Computed values

formula, symmetry, system, theory, result
PtPdAuCd, P2/m, "+3% biaxial strain in the (001) plane, other dimensions held", PW91, average DOS within approximately ±0.2 eV of the Fermi level 0.521 states/eV per atom; average Fermi velocity 5.626 10⁵ m/s
SrCaAl2O6, P4/mmm, at 3 GPa, SCAN, average DOS within approximately ±0.2 eV of the Fermi level 0.606 states/eV per atom
TaN, P-62m, -1.5% biaxial strain in the (10-10) plane, r²SCAN+rVV10, average DOS within approximately ±0.2 eV of the Fermi level 0.084 states/eV per atom
tetragonal Hf4CN, I-4m2, -2.25% biaxial strain in the (001) plane, r2SCAN, average DOS within approximately ±0.2 eV of the Fermi level 0.325 states/eV per atom
Ni2Zn2PAs, P4mm, -, PBEsol, average DOS within approximately ±0.2 eV of the Fermi level 0.427 states/eV per atom
W4Mo3, Fmmm, +0.5% biaxial strain in the (001) plane, vdW-DF-cx, average DOS within approximately ±0.2 eV of the Fermi level 0.536 states/eV per atom
WMo2, I4/mmm, -, r2SCAN, average DOS within approximately ±0.2 eV of the Fermi level 0.525 states/eV per atom
monoclinic W2GeSi3, Cm, "-3.6% biaxial strain in the (001) plane, other dimensions held", PBE, average DOS within approximately ±0.2 eV of the Fermi level 0.111 states/eV per atom; strain-induced change in total energy 67.83 meV per atom; mean biaxial stress (tension positive) -23.23 GPa